Mo2Ga2C (space group P6_3/mmc, #194) by WC -> density of states within about 0.2 eV of the Fermi level 0.419 states/eV per atom
Ta2Ni3 (space group P4/nmm), +0.5% biaxial strain in the (001) plane by PBEsol -> density of states within about 0.2 eV of the Fermi level 0.497 states/eV per atom, energy relative to the unstrained cell 0.735 meV/atom, mean in-plane stress, positive in tension 1.832 GPa
Fe3CoPdMn (space group P3m1, #156) by LDA -> density of states within about 0.2 eV of the Fermi level 1.287 states/eV per atom, spin polarisation near the Fermi level -25.26 %, largest spin moment on one atom 3.103 μB
B4NP2Sb (space group Pm) by HSE06 -> density of states within about 0.2 eV of the Fermi level 0.025 states/eV per atom
BiTe (bismuth monotelluride) (space group Fm-3m, #225), biaxially strained by +1.5% in the (001) plane by HSE06 -> density of states within about 0.2 eV of the Fermi level 0.763 states/eV per atom, mean Fermi velocity 12.24 10⁵ m/s
IrCo4Ag (space group P3m1) by HSE06 -> density of states within about 0.2 eV of the Fermi level 0.292 states/eV per atom, spin polarisation near the Fermi level -1.41 %, largest spin moment on one atom 2.267 μB
GeBiTe3 (space group P2_1/m, #11) by r2SCAN+rVV10 -> density of states within about 0.2 eV of the Fermi level 0.485 states/eV per atom
LaAu2Cu2 (space group I4/mmm, #139) by WC -> density of states within about 0.2 eV of the Fermi level 0.442 states/eV per atom
In7Te (space group Fm-3m, #225) by HSE12s+SOC (remark: doubtful) -> density of states within about 0.2 eV of the Fermi level 0.406 states/eV per atom
Sn2CoN2 (space group I4/mmm, #139) by PBEsol+SOC -> density of states within about 0.2 eV of the Fermi level 0.653 states/eV per atom, largest orbital moment on one atom, in size 0.166 μB
ScHfIn4 (space group F-43m, #216) by r2SCAN -> density of states within about 0.2 eV of the Fermi level 0.458 states/eV per atom
CrIr3 (space group P6_3/mmc, #194), +2.25% strain along [0001], no Poisson relaxation by MVS -> density of states within about 0.2 eV of the Fermi level 0.833 states/eV per atom, spin polarisation near the Fermi level 26.63 %, largest spin moment on one atom 2.512 μB